First-principles data

| crystal | space group | case | functional | remark | result |
|---|---|---|---|---|---|
| process TaO2(OH)(g) + e⁻ → TaO(OH)(g) + O⁺(g) + 2e⁻ | - | - | B2GP-PLYP-D3(BJ)//ωB97X-D3(BJ) | not checked against measurements | 0 K thermochemical limit for the reaction 20.45 eV |
| Pca21-phase ZrO2 doped with 6.25% Al and 3.12% Ce (cation-site basis) and containing 1.56% compensating O vacancies (O-site basis) | - | stress-free, single Zr29Al2CeO63 special quasirandom structure, lowest-barrier path found without constraints for polarization reversal in 32 formula units | r2SCAN+rVV10 | - | volume per cation at the transition state 33.94 Å³; theoretical band gap (at the transition state) 2.20 eV |
| CHC/RhAl(110) with mixed Al/Rh termination | - | - | r2SCAN+rVV10//rev-vdW-DF2 | the same calculation in rev-vdW-DF2 missed its lab check | ΔE_form (ref. CH4(g) and H2(g)) 3.29 eV |
| aqueous deprotonation reaction [Al(SO4)(H2O)5]⁺ → [Al(SO4)(OH)(H2O)4] + H⁺ | - | ligand, in any protonation state: sulfate | ωB97M-V/C-PCM//B3LYP-D4 with no outer waters and a literature proton hydration energy | the same calculation in ωB97M-V/SMD missed its lab check | pKa (25 °C) -4.1 |
| Cl-covered Si(001)-2×1, strained by −1.5% in its plane | - | reaction SiH4(g) + Cl* → H* + SiH3Cl(g) (exchange with a surface group; the two bonds swap partners) at a surface Si atom, 2.29 nm² cell | ωB97M-V//r2SCAN+rVV10 with a CCSD(T) cluster correction | not checked against measurements | energy barrier measured from the adsorbed state 1.78 eV; ETS relative to separated reactants 1.63 eV; reverse activation barrier measured from the adsorbed final state 1.61 eV |
| the gas-phase dissociative ionization e⁻ + IrCp(CO)(N2) → IrCp(N2) + CO⁺ + 2 e⁻ | - | - | r2SCAN-D4//ωB97X-D3(BJ) | not checked against measurements | 0 K thermochemical limit for the reaction 16.81 eV |
| 2H-WS2 | P6_3/mmc | Ru in an interstitial position (Ru_i), chemical potentials referenced to the elemental phases | r2SCAN+rVV10 with HSE06 band edges | a lower state may be missing; not checked against measurements | formation energy with the Fermi level at midgap 3.25 eV; lowest-formation-energy charge state at midgap 0.00 e |
| α-cristobalite SiO2(101) slab with a surface concentration of 4.9 F atoms per nm² | - | ligand transfer F* + Al(CH3)3 → CH3* + AlF(CH3)2, which hands CH3 to a top Si atom (originally bonded to 3 O and 1 F), surface area of 1.63 nm² per cell | HSE06-D3(BJ)//r2SCAN+rVV10 | r2SCAN+rVV10 missed its lab check on barriers; a higher saddle may lie on the way | energy barrier from the adsorbed state 0.62 eV; transition state energy with respect to the separated reactants 0.13 eV; reverse reaction barrier with the products still adsorbed 1.54 eV; effective activation energy Ea,eff (largest uphill climb from any state to a later one, desorption included) 0.64 eV |
| one Y atom on free-standing pristine monolayer 1T-SnS2 | - | at its deepest site | r2SCAN+rVV10 | - | normal distance to the central plane of the 2D layer 0.46 Å; QB(Y) 2.00 e; shortest Y-S distance 2.62 Å |
| Sc/Ta co-substituted Pca2₁ HfO2 (Sc on 3.12% of cation sites, Ta on 3.12% of cation sites) | - | σ = 0, single SQS configuration, Hf30ScTaO64 | r2SCAN+rVV10 | - | average clamped static dielectric constant 21.3; static k value along the long a-axis at fixed strain 19.0; constant-strain static dielectric constant, b-axis component 23.1; ε33^S (static, polar axis c) 21.6 |
| LaPdIn2 | Cmcm | relaxed using the r2SCAN functional, a the shortest axis and b the longest | HSE06 | - | ballistic conductance per unit area across the (001) plane 0.404 ×10¹⁵ S/m²; ballistic conductance per unit area across the (100) plane 0.390 ×10¹⁵ S/m²; ballistic conductance per unit area across the (010) plane 0.415 ×10¹⁵ S/m²; ballistic conductance per unit area across the (110) plane 0.410 ×10¹⁵ S/m²; ballistic conductance per unit area across the (101) plane 0.408 ×10¹⁵ S/m²; ballistic conductance per unit area across the (011) plane 0.430 ×10¹⁵ S/m² |
| a-In–Ga–Zn–O with cation ratio In:Ga:Zn = 3:1:2 | - | In atom (bonded to 6 O at 2.07 to 2.37 Å), pristine structure from quench run 1 | HSE06 on r2SCAN geometries | such values missed their lab check, which had only other elements; a learned potential made the glass | ¹¹⁵In nuclear quadrupole coupling constant (C_Q) 230 MHz |
| Si36N22C28H54 model of a-SiCN:H at 39 at% H | - | reaction Si-C + H2 → Si-H + H-C of one molecule with one Si-C bond, averaged over 3 representative bonds | r2SCAN+rVV10 | this method missed its lab check on reaction energies; the glass is a bond-switching model | reaction energy ΔE referenced to the isolated molecule and the bare glass, negative if favorable 1.52 eV |
| clean C54-TiSi2(001) | - | reaction [C2H3O2]* + Ru(tmm)(CO)3 → [C2H3O2]Ru(tmm)(CO)2* + CO (Ru(tmm)(CO)3 = tricarbonyl(trimethylenemethane)ruthenium) at a full inhibitor layer of acetic acid (bound by AcOH → C2H3O2* + H*; 3.2 per nm²), less one molecule per cell,, 10 Pa gas pressure, 1.57 nm² cell | transition-state theory on rev-vdW-DF2//r2SCAN+rVV10 | not checked against measurements; an unconfirmed saddle; its electronic state is in doubt; the slab has a lower form; with estimated vibrations | log10 of the net rate per site in s⁻¹ at 150 °C, ignoring competing reactions -10.2; log10 of the net rate per site in s⁻¹ at 250 °C, ignoring competing reactions -8.7; log10 of the net rate per site in s⁻¹ at 350 °C, ignoring competing reactions -7.7 |
| TaF5 adsorbed at the fluorinated (-111) face of monoclinic HfO2, 18.3 F per square nanometre | - | adsorbed without dissociation, 0.76/nm² | ωB97M-V//r2SCAN+rVV10 | not checked against measurements; counts from the monomer, though the vapour can be largely dimers; the surface is metastable, as it has a lower form; a bond of the surface opens | adsorption energy E_ads (negative = exothermic) -1.67 eV |
| Ca/V co-substituted AlN in the layered hexagonal phase, kept flat, with cation-site fractions of 16.7% and 8.33%, respectively | - | σ = 0, single SQS configuration, Al36Ca8V4N48 | r2SCAN | not checked against measurements | unit-cell parameter a 3.412 Å; unit-cell dimension along the c axis 4.295 Å |